Simulation summary

Al4AsPSb2 (Fmm2) by PBE (remark: doubtful) → electron effective mass 0.26 m_e
rutile (TiO2), +3% biaxial strain parallel to (001), zero out-of-plane strain by GFN1-xTB (tight binding) (remark: doubtful) → electron effective mass 1.25 m_e; vs observed: unstrained TiO2 (anatase, I41/amd): electron mass = 1 m_e (approximate)